Computed values

When trigonal HfTi₃Zn₂ [P-3m1, no. 164] is calculated with r²SCAN-L (remark: doubtful: it includes the strain energy of another functional's geometry), the formation energy from the elements is -0.14 eV/atom.
We ran PET-OMat-S (machine-learned potential) on tetragonal Au₄Si [I-42m, no. 121] and found that its lowest zone-centre optic mode frequency (negative when imaginary) is 26.87 cm⁻¹.
When monoclinic BeZn₃Se₄ [Pm, no. 6] (under biaxial strain of +2.4% in the (010) plane) is calculated with SevenNet-l3i5 (machine-learned potential), the atomic volume is 22.8 Å³/atom.
When hexagonal germanium diselenide (GeSe₂) [P6₃mc, no. 186] is calculated with HISS (remark: doubtful), the computed energy band gap is 0.40 eV. In the lab, GeSe2 (amorphous) shows an optical gap of 2.24 eV (298 K, approximate).
We ran DFT (r2SCAN) on hexagonal RbYO₂ [P6₃/mmc, no. 194] (at the lattice parameters of CsYO₂) and found that its average nearest-neighbor distance is 2.522 angstrom and its average distance from the Rb site to its 6 nearest neighbors is 3.046 angstrom.
When tetragonal CaTaO₃ [P4/mbm, no. 127] is calculated with HISS+SOC, the computed energy band gap is 0.00 eV.
We ran DFT-PBEsol on tetragonal BaAuAgGe₂ [I-4m2, no. 119] and found that its resistivity–mean free path product in the basal plane is 17.51 10⁻¹⁶ Ω m², its ρλ figure of merit for c-axis transport is 11.80 10⁻¹⁶ Ω m², its Poisson's ratio (Voigt–Reuss–Hill average) is 0.292, its polycrystalline longitudinal elastic wave velocity v_l is 3.675 km s⁻¹, its shear sound speed (polycrystalline) is 1.992 km s⁻¹ and its Debye temperature Θ_D from the average sound velocity is 235.9 K.
When tetragonal Cu₂TlAlS₄ [I-42m, no. 121] is calculated with OFR2, the atomic volume is 20.0 Å³/atom.
We ran DFT-PBEsol on Ba2Sr3Pd [Immm] and found that its compression modulus is 14 GPa.
When Ga2Al2PN3 [Pmm2] is calculated with PET-MAD-S 1.6 (machine-learned potential), the Debye temperature Θ_D from the average sound velocity is 646.9 K.
When monoclinic SnSiO₄ [P2/c, no. 13] is calculated with BEEF-vdW (remark: doubtful), the hole conductivity effective mass (directional harmonic mean) is 2.192 mₑ.
When tetragonal AlBP₂ [P-4m2, no. 115] (uniaxial strain ε = -1.5% along [110]) is calculated with hybrid DFT (HSE06), the computed smallest valence-to-conduction band gap at the same k-point is 1.505 eV.
When tetragonal KLi₂BP₂ [I4/mmm, no. 139] is calculated with DFT-PBEsol, the computed energy band gap is 1.50 eV.
We ran DFT (LDA) on WC-type ruthenium monoboride and found that its electronic density of states near the Fermi level (within about 0.2 eV) is 0.270 states/eV per atom and its average Fermi velocity is 6.776 10⁵ m/s.
We ran WC on trigonal LiLuSTe [P3m1, no. 156] and found that its atomic volume is 25.0 Å³/atom.
We ran DFT (r2SCAN) on rhombohedral SrCaPt₃Cu [R3m, no. 160] and found that its calculated density is 11.46 g/cm³, its average nearest-neighbor distance is 2.794 angstrom, its mean bond length at the Ca site for 16-fold coordination is 3.214 angstrom and its mean bond length at the Sr site for 16-fold coordination is 3.215 angstrom.